First-principles data

formula  space group  system  theory  remark  net magnetic moment [μB/atom]
CrMn2Ni  Fm-3m  +3.6% biaxial strain in the (001) plane  PBEsol  doubtful  1.04